{"compound": "HfO₂ (polar orthorhombic, No. 29) doped with Sr and Ta on 3.12% and 6.25% of the cation sites respectively", "system": "stress-free, one quasi-random Hf29Ta2SrO64 cell, uniform polarization reversal through the tetragonal structure", "method": "HSE06 on r2SCAN+rVV10 geometries", "remark": "not checked against measurements", "polarization switching barrier [meV per formula unit]": 65.0}
{"compound": "Mo(110) (clean surface)", "system": "C atom (bonded to 3 C and Ru; one of 2 alike) of intact adsorbed (2,4-dimethylpentadienyl)(ethylcyclopentadienyl)ruthenium, coverage 0.89 per nm²", "method": "PBEsol ΔSCF on r2SCAN+rVV10 geometries", "remark": "its lab check passed, but had no case like this; partly dissociated, with a bond stretched by over 18%", "C 1s binding energy (referenced to the Fermi level, calibrated to one measured line) [eV]": 284.96}
{"compound": "gaseous V(OMe)4", "system": "name: tetramethoxovanadium", "method": "binary-encounter-Bethe (BEB) theory on G0W0 levels//ωB97X-D3(BJ)", "remark": "not checked against measurements", "peak total electron-impact ionisation cross-section [Å²]": 23.5, "E(σ_max) for electron-impact ionization [eV]": 84}
{"compound": "hydroxylated anatase TiO₂(001) at a terminal OH coverage of 4.7 nm⁻²", "system": "O atom (in C2H7O3Ti; bonded to H and Ti; accepting an H bond from O, donating an H bond to O) of the adsorbed product of the step O-Ti(OMe)3* + H2O → O-Ti(OH)(OMe)2* + MeOH (earlier: Ti(OMe)4 monomer binds at O-H and loses OMe as MeOH), coverage 0.78 per nm²", "method": "r2SCAN on r2SCAN+rVV10 geometries", "remark": "the real surface's full reconstruction is left out; the product may have lower forms", "net Bader charge of the oxygen atom in the ground state [e]": -1.22, "Q_Bader of O (final state, incl. core-hole charge) [e]": -0.83, "ΔN_Bader of the adsorbate (core-hole state minus ground state, overestimates charge transfer)": 0.26}
{"compound": "product complex of the gas-phase ligand exchange Sb(N(CH3)2)3 + Zn(C2H5)2 → Sb(N(CH3)2)2(C2H5) + Zn(N(CH3)2)(C2H5)", "system": "singlet", "method": "ωB97M-V//ωB97X-D3(BJ)", "remark": "not checked against measurements", "enthalpy relative to the separated reactants at 298 K [kJ mol⁻¹]": -87.6}
{"compound": "GaAs (gallium arsenide)", "system": "complex formed by Si incorporated on the As sublattice and Ga on the As site, charge +1, spin 1, about Cs symmetry, nucleus: Si with 4 Ga at 2.36 to 2.45 Å, part of the defect, 4.05 Å from the atom with the most spin", "method": "DD-PBE0 on HSE06 geometries", "remark": "the ground state is unsure; the isotropic part lacks core polarization", "²⁹Si isotropic hf coupling (Axx + Ayy + Azz)/3 [MHz]": -0.21, "A_dip(²⁹Si) (A∥ = A_iso + 2A_dip) [MHz]": 0.73}
{"compound": "uncoated wurtzite-phase ZnO (101̄0)", "system": "ordered monolayer of the carboxylic acid C12H22O2 (R-COOH → RCOO* + H*, R = undec-10-enyl, H* on a surface anion)", "method": "r2SCAN+rVV10 on rev-vdW-DF2 geometries", "remark": "this kind of calculation missed its lab check", "most favourable monolayer density in terms of energy per molecule (of 2.98, 3.98 and 4.47) [molecules/nm²]": 2.98}
{"compound": "TaC (tantalum carbide)", "space_group": "Fm3̄m", "system": "Be incorporated on the Ta sublattice", "method": "RPBE on r2SCAN geometries", "remark": "not checked against measurements", "Be impurity formation energy, referenced to bulk Be and bulk Ta [eV]": 2.65}
{"compound": "m-hafnium oxide", "system": "complex formed by a F interstitial and S incorporated on the O sublattice, charge 0, spin 1/2, on the O site with 3 Hf at a mean 2.08 Å, about C1 symmetry, nucleus: O with 3 Hf at 2.11 to 2.14 Å and 1 S at 2.24 Å, 2.24 Å from the atom with the most spin", "method": "HSE06 hybrid DFT", "remark": "this charge is never the stable one", "smallest-magnitude principal value of the ¹⁷O hyperfine tensor [MHz]": -48.2, "oxygen-17 hyperfine interaction tensor eigenvalue with the middle absolute value [MHz]": -48.8, "¹⁷O A-tensor eigenvalue of largest magnitude [MHz]": -176, "core contribution to the ¹⁷O Fermi contact term [MHz]": 36.1}
{"compound": "CH₃CH₂I* dissociating to CH₃CHI* + H* on Ru(0001) at 3.1 Me-amd/nm²", "system": "1.59 nm² cell, Me-amd: N,N'-dimethylacetamidinate", "method": "harmonic transition-state theory on rev-vdW-DF2", "remark": "this method missed its lab check on clean surfaces' barriers; the barrier may be too high, as the path starts above the reactants' lowest state; further bonds break past the saddle", "decadic logarithm of the forward rate coefficient in s⁻¹ at 200 °C": -5.4, "decadic logarithm of the forward rate coefficient in s⁻¹ at 300 °C": -2.3, "decadic logarithm of the forward rate coefficient in s⁻¹ at 400 °C": -0.1, "log10(k_rev/s⁻¹) at 300 °C, per site at unit coverages": 9.5, "common logarithm of the reaction probability per surface collision from the gas phase at 300 °C, layer blocking not included": -13.3}
{"compound": "low-density non-crystalline InGaZnO₄ (mass density 5.24 g/cm³)", "system": "In atom (neighbours O at 2.01, 2.03, 2.05 and 2.12 Å; nearest metal In at 3.07 Å; 2.57 Å from the defect) at an O vacancy with one H 3.9 Å away (charge 0; as H on metal; the missing O was bonded to 1 In, 2 Ga and 1 Zn; the metals nearest to the vacant site are In at 2.0 Å, Zn at 2.3 Å, Zn at 2.4 Å, In at 2.6 Å and Zn at 3.5 Å)", "method": "HSE06 on r2SCAN geometries", "remark": "a learned potential made the glass; it may ionize in a larger cell; this form is never the stable one in HSE06", "spin-up minus spin-down s-electron count in the atomic PAW sphere [electrons]": 0.015, "atomic p spin population (PAW sphere) [electrons]": 0.004, "on-site d spin population (PAW sphere) [electrons]": 0.002}
{"compound": "α-cristobalite SiO2(101) with 4.9 single silanols per nm²", "system": "C atom (in C16H41N4Nb; bonded to 2 H, N and C; C-N 1.50 Å, C-C 1.51 Å) of reacted Nb(NtBu)(NEt2)3 (turned into C16H41N4Nb (with H2 from the slab, on O)), coverage 0.61 per nm²", "method": "PBEsol ΔSCF on r2SCAN+rVV10 geometries", "remark": "not checked against measurements; other products may be lower", "core-level C 1s binding-energy shift (relative to C bonded to 2 H, N and C in gaseous Nb(NtBu)(NEt2)3, a mean over 6 such atoms) [eV]": -0.03}